CaAlO₄B (space group Ccc2) by r2SCAN meta-GGA → K0 94 GPa
MgBaTe₂ (space group Pnma) by r²SCAN+rVV10 → K0 31 GPa
Ni₂₅Pr₄ (space group R3̄m) by r2SCAN meta-GGA → K0 156 GPa
Al₃CoNbSc (space group P6₃mc) by r2SCAN meta-GGA → K0 126 GPa
Mo₅AgBa₄O₂₀ (space group P1̄) by r²SCAN+U → K0 52 GPa
BaSrTiO4 (space group P4/nmm) by r2SCAN meta-GGA → K0 124 GPa
Sr4U2O9 (space group P21/c) by r²SCAN+U → K0 111 GPa
Hf₆CsO₁₁N (space group C2/c) by r2SCAN meta-GGA → K0 44 GPa
Al35Si2P35 (space group P3m1) by r2SCAN meta-GGA → K0 90 GPa
Y₇CaGe₈Te₂₄ (space group R3) by r²SCAN+rVV10 → K0 25 GPa
Pd₃Se₂ (space group R32) by r²SCAN+rVV10 → K0 105 GPa
Ta2As (space group P4/nmm) by r2SCAN meta-GGA → K0 118 GPa
Cd₂Hf₂N (space group P3̄m1) by DFT-LDA → K0 134 GPa
ordered K₀.₅Li₀.₅CaMnV₂P₃O₁₂ (space group P1) by r²SCAN+U → K0 98 GPa
ordered Hf₀.₅Zr₀.₅C (space group I4₁/amd) by r2SCAN meta-GGA → K0 238 GPa
M'-lutetium orthotantalate by r2SCAN meta-GGA → K0 134 GPa
Sc₄As₃ (space group I4̄3d) by r2SCAN meta-GGA → K0 91 GPa
Ba₈Al₁₀O₄₁B₁₂ (space group P1̄) by r2SCAN meta-GGA → K0 74 GPa
GdAsO4 (space group P4/nbm) by r2SCAN meta-GGA → K0 154 GPa
Si₄CS₆ (space group F4̄3m) by r²SCAN+rVV10 → K0 78 GPa
plumbic oxide (space group I4₁/amd) by r2SCAN meta-GGA → K0 112 GPa [experimental value: PbO2 (rutile type, P42/mnm): bulk modulus = 175 GPa]
CsMg₂B₅F₂₀ (space group C2/m) by r2SCAN meta-GGA → K0 23 GPa
Bi₃Pd₁₂Mn (space group P4/mmm) by r2SCAN meta-GGA → K0 146 GPa
TiHgTe₂ (space group P6₃/mmc) by r2SCAN meta-GGA → K0 19 GPa